With r2SCAN, we obtain for LaCaPtAl (R3m) a near-Fermi-level density of states (DOS, window half-width ≈ 0.2 eV) of 1.023 states/eV per atom, a direction-averaged ωp of 2.398 eV, an intraband plasma frequency ωp (E ∥ ab) of 2.843 eV, an unscreened plasma frequency along c of 1.043 eV, a directionally averaged resistivity–mean free path product of 29.56 10⁻¹⁶ Ω m² and an in-plane ρλ product of 22.12 10⁻¹⁶ Ω m².
With PBEsol, we obtain for Zr2Sn (I4/mmm) a lowest ω_opt(Γ) (< 0 if imaginary) of 158.8 cm-1.
Calculations on ordered Sc0.5Ga0.5N (P4/nmm) with SOGGA11 yield a formation energy of -0.87 eV atom⁻¹.
Calculations on LaAuGa2 (R-3m) (biaxially strained by -1.5% in the (0001) plane) with r2SCAN yield a lowest ω_opt(Γ) (< 0 if imaginary) of 73.93 cm-1.
Measurements on unstrained Sn (A5, I41/amd) find a density of 7.3 g/cm³ (298 K). Measurements on unstrained Sn (β (white tin), body-centred tetragonal, I41/amd) find a = 5.831, c = 3.181 Å. Calculations on β-Sn (biaxially strained by +2.4% in the (100) plane) with r2SCAN yield a lattice constant c of 3.272 Å, a crystal density of 7.037 g cm⁻³, a mean nearest-neighbour distance of 3.051 Å, a shortest Sn–X distance (X in the first shell) of 3.051 Å, a longest center-to-vertex distance in the Sn coordination polyhedron of 3.272 Å and an out-of-plane strain normal to (100) of -3.086 %.
Calculations on PdCu2Ag (P4/mmm) (with the lattice vectors of PdCu2In) with LDA (remark: doubtful) yield a near-Fermi-level density of states (DOS, window half-width ≈ 0.2 eV) of 0.316 states/eV per atom.
Calculations on Ca2AlSi3 (Imm2) with BEEF-vdW yield an atomic volume of 21.2 Å^3/atom.
Calculations on Ti3Cr2 (R-3m) (with the lattice vectors of Ti3Mo2) with HISS yield a calculated band gap Eg of 0.00 eV.